DFT results

According to r2SCAN+rVV10, SnCu$_2$PS$_4$F [C2] has a cell volume per atom of 18.7 Å³ per atom.

At the DFT (r2SCAN) level, Ni$_{15}$Co$_8$B$_6$ [Fm$\bar{3}$m] shows a cell volume per atom of 9.5 Å³ per atom.

According to DFT (r2SCAN), PdCoSrP$_2$ [Cmme] has a cell volume per atom of 17.9 Å³ per atom.

According to r2SCAN+rVV10, Sn$_2$Cu$_3$O$_5$ [P4/nmm] has a cell volume per atom of 12.8 Å³ per atom.

At the DFT (r2SCAN) level, Au$_2$O$_2$F$_6$ [P$\bar{1}$] shows a cell volume per atom of 15.0 Å³ per atom.

At the DFT (r2SCAN) level, CdPbCs$_2$Se$_4$ [C2] shows a cell volume per atom of 38.8 Å³ per atom.

At the SCAN level, aluminum monoxycarbide [Pmc2$_1$] shows a cell volume per atom of 11.0 Å³ per atom.

At the DFT (r2SCAN) level, AlBN$_2$ [Pm] shows a cell volume per atom of 9.7 Å³ per atom.